Calculated properties

TiSi (titanium monosilicide) in Pnma, #62, silicon vacancy diffusion, self-diffusion, b < c < a setting, each rich limit at the elemental reference or where the vacancy formation energy reaches zero, other phases ignored / optB86b-vdW on r²SCAN geometries (remark: the same calculation in r2SCAN missed its lab check; diffusion in real samples may be far faster) / activation energy of diffusion with equilibrium vacancies (Ti-rich) 3.95 eV / activation energy of diffusion with equilibrium vacancies (Si-rich) 5.50 eV
W2C (ditungsten carbide) in P-31m, #162, germanium diffusion via vacancies, W-substitutional, in a pair with V_W, rich limits at Δμi = 0 or zero vacancy formation energy, whichever is reached first, without other compounds / optB86b-vdW on r²SCAN geometries (remark: the same calculation in r2SCAN missed its lab check; diffusion in real samples may be far faster) / activation energy of diffusion with equilibrium vacancies (W-rich) 3.51 eV / activation energy of diffusion with equilibrium vacancies (C-rich) 3.43 eV
Zr (zirconium) in P63/mmc, #194, cadmium diffusion via vacancies, replacing zirconium, with a zirconium-site vacancy as its partner / DFT-r2SCAN (remark: this method missed its lab check on differences between solutes) / activation energy of diffusion with equilibrium vacancies 3.04 eV / activation energy of diffusion at a fixed vacancy concentration 0.75 eV
ZrSi2 (zirconium disilicide) in Cmcm, #63, rhenium diffusion via vacancies, replacing Zr, paired with a vacancy on the Zr sublattice, axis lengths c < a < b, element-rich limits from the pure elements or spontaneous vacancy formation, ignoring other compounds / PBEsol on r²SCAN geometries (remark: the same calculation in r2SCAN missed its lab check; an upper bound; diffusion in real samples may be far faster) / activation energy of diffusion with equilibrium vacancies (Zr-rich) 7.43 eV / activation energy of diffusion with equilibrium vacancies (Si-rich) 5.16 eV
Mo3Al in Pm-3n, #223, ruthenium diffusion via vacancies, Mo-substitutional, in a pair with V_Mo, rich limits at Δμi = 0 or zero vacancy formation energy, whichever is reached first, without other compounds / optB86b-vdW on r²SCAN geometries (remark: the same calculation in r2SCAN missed its lab check; an upper bound; diffusion in real samples may be far faster) / activation energy of diffusion with equilibrium vacancies (Mo-rich) 6.11 eV / activation energy of diffusion with equilibrium vacancies (Al-rich) 5.81 eV
IrO2 (iridium oxide) in P42/mnm, #136, titanium diffusion via vacancies, Ir-substitutional, in a pair with V_Ir, rich limits at Δμi = 0 or zero vacancy formation energy, whichever is reached first, without other compounds / optB86b-vdW on r²SCAN geometries (remark: the same calculation in r2SCAN missed its lab check; a lower path may be missing; diffusion in real samples may be far faster) / activation energy of diffusion with equilibrium vacancies (Ir-rich) 7.53 eV / activation energy of diffusion with equilibrium vacancies (O-rich) 4.69 eV
NbSi2 (niobium disilicide) in P6222, #180, germanium diffusion via vacancies, Si-substitutional, in a pair with V_Si, rich limits at Δμi = 0 or zero vacancy formation energy, whichever is reached first, without other compounds / DFT-r2SCAN (remark: this method missed its lab check; diffusion in real samples may be far faster) / activation energy of diffusion with equilibrium vacancies (Nb-rich) 2.28 eV / activation energy of diffusion with equilibrium vacancies (Si-rich) 3.08 eV
Ni2Al3 in P-3m1, Ni migration by the vacancy mechanism, self-diffusion, rich limits set by the pure elements or spontaneous vacancies, ignoring other compounds / DFT-r2SCAN (remark: this method missed its lab check; the whole cell distorts, so it may depend on the cell's size; diffusion in real samples may be far faster) / activation energy of diffusion with equilibrium vacancies (Ni-rich) 4.71 eV / activation energy of diffusion with equilibrium vacancies (Al-rich) 3.11 eV
Ni3Si (trinickel silicide) in Pm-3m, #221, tin diffusion via vacancies, solute Sn substituted for Ni plus an Ni vacancy as the starting pair, whose minimum-energy configuration has Sn on the Si site, rich conditions bounded by the pure elements or by vacancies forming spontaneously, ignoring competing phases / RPBE on r²SCAN geometries (remark: the same calculation in r2SCAN missed its lab check; an upper bound; diffusion in real samples may be far faster) / activation energy of diffusion with equilibrium vacancies (Ni-rich) 1.97 eV / activation energy of diffusion with equilibrium vacancies (Si-rich) 1.40 eV
RuSi (ruthenium monosilicide) in Pm-3m, #221, nickel diffusion via vacancies, Ru-substitutional, in a pair with V_Ru, rich limits at Δμi = 0 or zero vacancy formation energy, whichever is reached first, without other compounds / PBEsol on r²SCAN geometries (remark: the same calculation in r2SCAN missed its lab check; an upper bound; diffusion in real samples may be far faster) / activation energy of diffusion with equilibrium vacancies (Ru-rich) 4.89 eV / activation energy of diffusion with equilibrium vacancies (Si-rich) 3.97 eV
WC in P-6m2, Pt migration by the vacancy mechanism, on W's site, paired with a vacancy of W, rich limits set by the pure elements or spontaneous vacancies, ignoring other compounds / PBEsol on r²SCAN geometries (remark: the same calculation in r2SCAN missed its lab check; diffusion in real samples may be far faster) / activation energy of diffusion with equilibrium vacancies (W-rich) 10.03 eV / activation energy of diffusion with equilibrium vacancies (C-rich) 9.53 eV
AuAl2 in Fm-3m, Si migration by the vacancy mechanism, on Al's site, paired with a vacancy of Al, rich limits set by the pure elements or spontaneous vacancies, ignoring other compounds / optB86b-vdW on r²SCAN geometries (remark: the same calculation in r2SCAN missed its lab check; diffusion in real samples may be far faster) / activation energy of diffusion with equilibrium vacancies (Au-rich) 1.94 eV / activation energy of diffusion with equilibrium vacancies (Al-rich) 2.60 eV
ZrC (zirconium carbide) in Fm-3m, #225, molybdenum diffusion via vacancies, Zr-substitutional, in a pair with V_Zr, rich limits at Δμi = 0 or zero vacancy formation energy, whichever is reached first, without other compounds / DFT-r2SCAN (remark: this method missed its lab check; a lower path may be missing; diffusion in real samples may be far faster) / activation energy of diffusion with equilibrium vacancies (Zr-rich) 12.09 eV / activation energy of diffusion with equilibrium vacancies (C-rich) 10.95 eV
Mo2C (dimolybdenum carbide) in Pbcn, #60, iridium diffusion via vacancies, Mo-site substitution plus Mo vacancy, a < c < b cell convention, element-rich limits at the elemental phases or spontaneous vacancy onset, ignoring other compounds / optB86b-vdW on r²SCAN geometries (remark: the same calculation in r2SCAN missed its lab check; diffusion in real samples may be far faster) / activation energy of diffusion with equilibrium vacancies (Mo-rich) 5.03 eV / activation energy of diffusion with equilibrium vacancies (C-rich) 4.75 eV
VN (vanadium nitride) in P-6m2, #187, nickel diffusion via vacancies, at a V lattice site with a paired V vacancy, rich limits bounded by the pure elements or by spontaneously forming vacancies, no competing compounds included / optB86b-vdW on r²SCAN geometries (remark: the same calculation in r2SCAN missed its lab check; diffusion in real samples may be far faster) / activation energy of diffusion with equilibrium vacancies (V-rich) 6.61 eV / activation energy of diffusion with equilibrium vacancies (N-rich) 3.88 eV
NiSi in Pnma, Cd migration by the vacancy mechanism, on Si's site, paired with a vacancy of Si, axes b < a < c, rich limits set by the pure elements or spontaneous vacancies, ignoring other compounds / PBEsol on r²SCAN geometries (remark: the same calculation in r2SCAN missed its lab check; an upper bound; diffusion in real samples may be far faster) / activation energy of diffusion with equilibrium vacancies (Ni-rich) 2.43 eV / activation energy of diffusion with equilibrium vacancies (Si-rich) 3.61 eV
Ru2Al3 in I4/mmm, #139, cobalt diffusion via vacancies, Ru-substitutional, in a pair with V_Ru, rich limits at Δμi = 0 or zero vacancy formation energy, whichever is reached first, without other compounds / optB86b-vdW on r²SCAN geometries (remark: the same calculation in r2SCAN missed its lab check; an upper bound; diffusion in real samples may be far faster) / activation energy of diffusion with equilibrium vacancies (Ru-rich) 5.35 eV / activation energy of diffusion with equilibrium vacancies (Al-rich) 3.68 eV
TiAlN2 in I41/amd, #141, cadmium diffusion via vacancies, ordered compound, not a random alloy, X_N–V_N pair (X = migrating atom) / PBEsol on r²SCAN geometries (remark: the same calculation in r2SCAN missed its lab check; diffusion in real samples may be far faster) / activation energy of diffusion with equilibrium vacancies (against N2) 6.14 eV
HfN (hafnium nitride) in Fm-3m, #225, rhodium diffusion via vacancies, Hf-substitutional, in a pair with V_Hf, rich limits at Δμi = 0 or zero vacancy formation energy, whichever is reached first, without other compounds / DFT-r2SCAN (remark: this method missed its lab check; diffusion in real samples may be far faster) / activation energy of diffusion with equilibrium vacancies (Hf-rich) 3.77 eV / activation energy of diffusion with equilibrium vacancies (N-rich) 2.88 eV
Nb4N3 in I4/mmm, Na migration by the vacancy mechanism, on Nb's site, paired with a vacancy of Nb, rich limits set by the pure elements or spontaneous vacancies, ignoring other compounds / optB86b-vdW on r²SCAN geometries (remark: the same calculation in r2SCAN missed its lab check; diffusion in real samples may be far faster) / activation energy of diffusion with equilibrium vacancies (Nb-rich) 5.50 eV / activation energy of diffusion with equilibrium vacancies (N-rich) 3.49 eV
RhAl (rhodium aluminide) in Pm-3m, #221, palladium diffusion via vacancies, Rh-substitutional, in a pair with V_Rh, rich limits at Δμi = 0 or zero vacancy formation energy, whichever is reached first, without other compounds / DFT-r2SCAN (remark: this method missed its lab check; an upper bound; diffusion in real samples may be far faster) / activation energy of diffusion with equilibrium vacancies (Rh-rich) 5.18 eV / activation energy of diffusion with equilibrium vacancies (Al-rich) 3.40 eV
Au (gold) in Fm-3m, #225, potassium diffusion via vacancies, replacing gold, with a gold-site vacancy as its partner / PBEsol on r²SCAN geometries (remark: the same calculation in r2SCAN missed its lab check on differences between solutes) / activation energy of diffusion with equilibrium vacancies 0.88 eV / activation energy of diffusion at a fixed vacancy concentration 0.22 eV
NbAl3 (niobium trialuminide) in I4/mmm, #139, tin diffusion via vacancies, Al-substitutional, in a pair with V_Al, rich limits at Δμi = 0 or zero vacancy formation energy, whichever is reached first, without other compounds / RPBE on r²SCAN geometries (remark: the same calculation in r2SCAN missed its lab check; diffusion in real samples may be far faster) / activation energy of diffusion with equilibrium vacancies (Nb-rich) 2.06 eV / activation energy of diffusion with equilibrium vacancies (Al-rich) 2.61 eV
Ti2CN in I41/amd, #141, tin diffusion via vacancies, ordered compound, not a random alloy, X_Ti–V_Ti pair (X = migrating atom) / DFT-r2SCAN (remark: this method missed its lab check; diffusion in real samples may be far faster) / activation energy of diffusion with equilibrium vacancies (against bulk Ti) 9.70 eV
RuTi in Pm-3m, #221, silicon diffusion via vacancies, Ru-substitutional, in a pair with V_Ru, rich limits at Δμi = 0 or zero vacancy formation energy, whichever is reached first, without other compounds / optB86b-vdW on r²SCAN geometries (remark: the same calculation in r2SCAN missed its lab check; a structure wasn't relaxed in its final electronic state; an upper bound; diffusion in real samples may be far faster) / activation energy of diffusion with equilibrium vacancies (Ru-rich) 6.39 eV / activation energy of diffusion with equilibrium vacancies (Ti-rich) 4.86 eV
MoP (molybdenum phosphide) in P-6m2, #187, gold diffusion via vacancies, Mo-substitutional, in a pair with V_Mo, rich limits at Δμi = 0 or zero vacancy formation energy, whichever is reached first, without other compounds / PBEsol on r²SCAN geometries (remark: the same calculation in r2SCAN missed its lab check; a structure wasn't relaxed in its final electronic state; a saddle isn't fully relaxed; diffusion in real samples may be far faster) / activation energy of diffusion with equilibrium vacancies (Mo-rich) 6.18 eV / activation energy of diffusion with equilibrium vacancies (P-rich) 4.65 eV
TiSi2 (titanium disilicide) in Cmcm, #63, cobalt diffusion via vacancies, Ti-site substitution plus Ti vacancy, a < c < b cell convention, element-rich limits at the elemental phases or spontaneous vacancy onset, ignoring other compounds / PBEsol on r²SCAN geometries (remark: the same calculation in r2SCAN missed its lab check; an upper bound; a lower path may be missing; diffusion in real samples may be far faster) / activation energy of diffusion with equilibrium vacancies (Ti-rich) 6.96 eV / activation energy of diffusion with equilibrium vacancies (Si-rich) 4.95 eV
OsAl in Pm-3m, #221, titanium diffusion via vacancies, solute Ti substituted for Os plus an Os vacancy as the starting pair, whose minimum-energy configuration has Ti on the Al site, rich conditions bounded by the pure elements or by vacancies forming spontaneously, ignoring competing phases / DFT-r2SCAN (remark: this method missed its lab check; an upper bound; diffusion in real samples may be far faster) / activation energy of diffusion with equilibrium vacancies (Os-rich) 4.07 eV / activation energy of diffusion with equilibrium vacancies (Al-rich) 3.18 eV
Re (rhenium) in P63/mmc, #194, cadmium diffusion via vacancies, replacing rhenium, with a rhenium-site vacancy as its partner / PBEsol on r²SCAN geometries (remark: the same calculation in r2SCAN missed its lab check on differences between solutes) / activation energy of diffusion with equilibrium vacancies 4.98 eV / activation energy of diffusion at a fixed vacancy concentration 1.49 eV
Ta2N (ditantalum nitride) in P-31m, #162, iridium diffusion via vacancies, Ta-substitutional, in a pair with V_Ta, rich limits at Δμi = 0 or zero vacancy formation energy, whichever is reached first, without other compounds / RPBE on r²SCAN geometries (remark: the same calculation in r2SCAN missed its lab check; diffusion in real samples may be far faster) / activation energy of diffusion with equilibrium vacancies (Ta-rich) 4.90 eV / activation energy of diffusion with equilibrium vacancies (N-rich) 3.72 eV
V2N (divanadium nitride) in P-31m, #162, antimony diffusion via vacancies, at a V lattice site with a paired V vacancy, rich limits bounded by the pure elements or by spontaneously forming vacancies, no competing compounds included / PBEsol on r²SCAN geometries (remark: the same calculation in r2SCAN missed its lab check; diffusion in real samples may be far faster) / activation energy of diffusion with equilibrium vacancies (V-rich) 5.14 eV / activation energy of diffusion with equilibrium vacancies (N-rich) 3.45 eV
NbN (niobium nitride) in P-6m2, #187, germanium diffusion via vacancies, Nb-substitutional, in a pair with V_Nb, rich limits at Δμi = 0 or zero vacancy formation energy, whichever is reached first, without other compounds / PBEsol on r²SCAN geometries (remark: the same calculation in r2SCAN missed its lab check; diffusion in real samples may be far faster) / activation energy of diffusion with equilibrium vacancies (Nb-rich) 5.99 eV / activation energy of diffusion with equilibrium vacancies (N-rich) 3.32 eV